First-principles data

Q: What does r2SCAN+rVV10 give for indium and tantalum co-doped Hf0.5Zr0.5O2, monoclinic P21/c polymorph, 12.5% and 12.5% of cation sites respectively (stress-free, one quasi-random Hf12Zr12In4Ta4O64 cell)?
A: The effective coordination number of In is 6.5, the mean bond length of In is 2.185 Å, the effective coordination number of Hf is 6.7, the mean bond length of Hf is 2.128 Å, the effective coordination number of Zr is 6.7 and the mean bond length of Zr is 2.137 Å.

Q: What does r2SCAN+rVV10 give for polar orthorhombic (Pca21) ZrO2 with In on 6.25% of the cation sites and compensating vacancies on 1.56% of the O sites ((111) film at -2% biaxial strain, one quasi-random Zr30In2O63 cell)?
A: The effective coordination number of In is 6.3, the mean bond length of In is 2.175 Å, the effective coordination number of Zr is 6.7, the mean bond length of Zr is 2.131 Å, the effective coordination number of O is 3.4 and the mean bond length of O is 2.132 Å.

Q: What does r2SCAN+rVV10 give for In/Ta-codoped HfO2 in the antipolar Pbca phase, 12.5 cation% In and 12.5 cation% Ta (stress-free, one quasi-random Hf24In4Ta4O64 cell)?
A: The effective coordination number of In is 6.7, the mean bond length of In is 2.199 Å, the effective coordination number of Hf is 6.8, the mean bond length of Hf is 2.133 Å, the effective coordination number of Ta is 6.7 and the mean bond length of Ta is 2.047 Å.